Simulation summary

[DFT (r2SCAN)] Sc5SnBi4 in I4/m, (100) surface plane, film thickness 9.4 Å: surface energy γ = 0.8 J m-2
[BEEF-vdW] L21 ZrNi2Sn, (110) surface plane, film thickness 11.0 Å: surface energy γ = 1.5 J m-2
[hybrid DFT (HSE06)] In5NP3As in Cm, (010) surface plane, film thickness 4.0 Å: electron affinity χ = 3.5 eV
[DFT (PBEsol)] Ti2VMoC4 in R3m, Mn substituting for vanadium (Mn_{V}), site fraction 1/4: N(E) within ~0.4 eV of EF = 0.379 states/eV per atom, spin polarisation near the Fermi level = -5.20 %, largest atomic spin magnetic moment = 1.818 μB
[hybrid DFT (HSE06)] LaHfSbO6 in P312, (11-20) surface plane, film thickness 10.8 Å: electron affinity χ = 3.4 eV
[HSEsol+SOC] Hf5In2, (100)-oriented slab, film thickness ~13 Å, {211}-oriented with respect to the parent cubic axes, Sc in place of the outermost Hf: calculated Eg = 0.0 eV
[MACE-MPA-0 (machine-learned potential)] La4N2O in R-3m: lowest optical phonon frequency at Γ (imaginary shown as negative) = 40.56 cm⁻¹
[DFT (PBEsol)] MoPd4 in R-3m, (10-11) surface plane, film thickness 7.1 Å: WF = 4.9 eV
[PET-OMat-S (machine-learned potential)] In2NSb in Pmc2_1: bulk modulus K = 60 GPa
[HSEsol] Na2ThP2 in P-3m1, (11-20) surface plane, film thickness 10.9 Å: IP = 4.1 eV
[DFT (r2SCAN)] Pb2Sn2SeTe3 in Cm: lowest photon energy hν with α ≥ 10 μm⁻¹ = 1.045 eV, reflectance at 589 nm = 64.72 %, refractive index n (λ = 589 nm) = 5.176, 589 nm extinction coefficient = 4.532, refractive index n (λ = 193 nm) = 1.315, 193 nm extinction coefficient = 1.486
[GAM] Sr2ScAu4Ga3 in P-4m2, neutral Au-on-Ga antisite (5-fold site), 30-atom cell: N(E) within ~0.4 eV of EF = 0.543 states/eV per atom
[PET-OMAD-S+D3(BJ) (machine-learned potential)] MgMoN2 in P6_3/mmc, Te substituting for Mg (TeMg), site fraction 1/8: ΔE_sub = 7.6 eV
[DFT (PBEsol)] Ni2MoGe3 in Pmc2_1, (010) surface plane, film thickness 8.8 Å: WF = 4.2 eV
[r2SCAN+rVV10] antiferrodistortive SrTiO3, As substituting for Ti (AsTi), site fraction 1/8 (remark: doubtful: the moment doesn't fit the electron count, so bands are partly filled on this k-mesh): cell spin magnetic moment = 0.630 μB, largest atomic spin magnetic moment = 0.129 μB
[r2SCAN+rVV10] YGaI2Cl2 in P-1: volume = 35 Å^3/atom